a free-standing (011) film of 8 cation layers cut from monoclinic (P21/c) Hf0.5Zr0.5O2, Hf and Zr in alternate planes, with 1 × (O added as a peroxide) on each face per 38 Å² cell | r2SCAN+rVV10 (remark: not checked against measurements) | average metal–oxygen bond distance for O bonded to 2 cations on the side with the lower vacuum level 1.97 Å | average Bader charge of O bonded to 2 cations at the surface with the lower vacuum level -1.20 e | average metal–oxygen bond distance for O bonded to 3 cations on the side with the lower vacuum level 2.10 Å | average Bader charge of O bonded to 3 cations at the surface with the lower vacuum level -1.31 e | mean bond length of peroxide O bound to 1 cation (at the face with the lower vacuum level) 2.05 Å | mean Bader charge of peroxide O bound to 1 cation (at the face with the lower vacuum level) -0.61 e